According to MACE-MPA-0 (machine-learned potential), Pb2ZnS2Se [Cmc21, orthorhombic] has a lowest optical phonon at the zone centre (negative if imaginary) of 35.52 cm⁻¹.